Calculated properties

| formula | symmetry | case | theory | result |
|---|---|---|---|---|
| BaO<sub>8</sub>Se<sub>2</sub>Tl<sub>2</sub> | R-3m | +3.6% shear deformation between [0001] and [11-20] | HSE06 | computed minimum direct band gap 5.608 eV; ΔE vs. the undeformed cell 0.621 meV atom⁻¹; shear stress component 0.309 GPa |
| CaLaIrZn | Amm2 | -0.75% uniaxial strain along [001] | r2SCAN | d<sub>max</sub> from Ca to its first coordination shell 3.222 Å; mean transverse strain ε<sub>trans</sub> 0.205 % |
| Nb<sub>2</sub>S<sub>3</sub>Te | - | nanosheet, uniaxial ε = +0.8% along the shortest lattice translation | mBEEF | near-Fermi-level density of states (DOS, window half-width ≈ 0.2 eV) 0.708 states/eV per atom; ΔE vs. the undeformed cell 0.323 meV atom⁻¹; uniaxial membrane stress (negative in compression) 0.616 N/m |
| Al<sub>3</sub>Co<sub>3</sub>Pt<sub>2</sub> | R-3m | fixed Co<sub>3</sub>Pt<sub>2</sub>Ni<sub>3</sub> cell | r2SCAN | net magnetization 0.63 μB per atom |